DFT results

| formula | space group | functional | remark | result |
|---|---|---|---|---|
| CdZrO3 | Pnma, No. 62 | optB88-vdW | doubtful | hole mass (harmonic mean over directions) 4.756 m_e |
| Ba4CaO5 | I4/m | HSEsol+SOC | - | hole mass (harmonic mean over directions) 0.873 m_e |
| ScAlO3 | P21/m, No. 11 | DFT-LDA | doubtful | hole mass (harmonic mean over directions) 2.302 m_e |
| Li2ScGaSe4 | I-4, No. 82 | GGA-PBEsol | doubtful | hole mass (harmonic mean over directions) 1.272 m_e |
| Li4Mg2ZnCdAs4 | I-42m, No. 121 | GGA-PBEsol | - | hole mass (harmonic mean over directions) 0.179 m_e; shear modulus (Hill average) 37.36 GPa; Young's modulus (Hill average) 90.44 GPa; highest zone-centre vibration of the computed cell 385.8 cm⁻¹; energy of mixing from Li2MgZnAs2 and Li2MgCdAs2 in the P-4m2 structure -0.794 meV/atom; Poisson's ratio (Hill average) 0.210 |
| Re2MoS3Se2Te | Cm, No. 8 | r2SCAN+D3(BJ) | doubtful: the gap is so narrow that the bands may be inverted | hole mass (harmonic mean over directions) 1.401 m_e |
| AuScTe2 | I-42d | SOGGA | - | hole mass (harmonic mean over directions) 1.048 m_e |
| KIrS2 | R-3m, No. 166 | TASK | - | hole mass (harmonic mean over directions) 0.902 m_e |